First-principles data

ordered Cd0.2Zn0.8Se(11-20) surface (R3m), film thickness 4.0 Å by GGA-PBE → IP 5.70 eV
Sc2SnO5 (Cmcm), (001) surface, 5.2 Å film by DFT-LDA → IP 5.08 eV
KCl, slab model of the (110) surface, about 11 Å thick, with rubidium in place of the outermost potassium by r2SCAN meta-GGA → IP 5.80 eV
Ga2AlP2As(11-20) surface (P3m1), film thickness 7.8 Å by GGA-PBEsol → IP 5.36 eV
InGaPSb (R3m), (11-20) surface, 6.4 Å film by HSE06+D3(BJ) → IP 5.25 eV
In2GaN3(11-20) surface (P3m1), film thickness 6.8 Å by PBE+D3(BJ) → IP 5.30 eV
beta-Si3N4(0001) surface (P63/m), film thickness 5.9 Å by DFT-LDA → IP 6.40 eV
AgBiPI(11-20) surface (R3m), film thickness 4.1 Å by PBEsol+D3(BJ) → IP 4.48 eV
Ba2S3(110) surface (I41md), film thickness 6.2 Å by optB88-vdW → IP 4.09 eV
GaAl2P3(010) surface (Cc), film thickness 5.8 Å by GGA-PBE → IP 5.58 eV
SiSn (F-43m), (110) surface, 4.3 Å film, hydrogen-capped by GGA-PBE → IP 5.01 eV
zinc-blende Si0.5Ge0.5(110) surface (F-43m), H-terminated 3.9 Å slab by GGA-PBE → IP 4.97 eV
SrPbTe2 (R-3m), (11-20) surface, 4.7 Å film by GGA-PBEsol → IP 4.88 eV
monoclinic GaAlO3 (C2/m), (001) surface, 22.2 Å film by GGA-PBEsol → IP 6.69 eV
MgWO4 (I41/amd), (110) surface, 4.8 Å film by SCAN → IP 7.74 eV
TlGaTe2(100) surface (I4/mcm), film thickness 12.5 Å by HSE06@PBE → IP 5.69 eV